Simulation summary

According to HSE06, O_i point defect near the interface of a-Al2O3 on a-In3GaZn2O8 (a-In3GaZn2O8, 7.3 Å from interface 2, neighbours 1 In + 1 O + 1 Zn at q = +2, 2 In + 2 Zn at q = -2) (remark: one site in one model; this method missed its lab check) has an effective correlation energy U_eff at charge state 0 of 1.00 eV and an effective correlation energy U_eff at charge state -1 of -0.62 eV. According to DD-RSH-CAM, a palladium-for-carbon substitution in silicon carbodiimide nitride [Aea2] (remark: this charge state isn't settled) has a distance between Pd and its nearest neighbor N in the -4 charge state of 2.05 Å and a distance of the Pd atom from the lattice site, charge -4 of 0.76 Å.